DFT results

Al$_{23}$O$_{7}$ in P3m1 by r2SCAN+rVV10, for its lowest face → surface energy γ 0.39 J/m^2, work function 4.56 eV
lead terbium iodide (PbTb2I2) in P-3m1 by DD-r2SCANH (remark: 4f levels left out) → calculated E$_{g}$ 0.39 eV
Cd2SnGeN4 in Pmn21 by the study of doping limits (r2SCAN, against HSE06's band edges) → p-type dopability limit above the valence band edge 1.14 eV, E$_{CBM}$ − E$_{pin}$ for n-type doping -1.66 eV
Cs$_{2}$NaGdHF$_{5}$ in P3m1, (10-10)-oriented surface by r2SCAN (remark: may be polar) → surface energy γ 0.53 J/m^2
Be2AsBr in I-42d, (101) face by r2SCAN+rVV10 → surface energy γ 0.55 J/m^2
KNa$_{2}$BiTe$_{3}$ in P2$_{1}$3 by r2SCAN+rVV10 → bulk modulus B 18 GPa
Mn9Al in R-3m by r2SCAN → volume 14.8 A^3/atom
BiAl(BO3)2 in C2 by r2SCAN+rVV10 → E$_{f}$ -2.49 eV/atom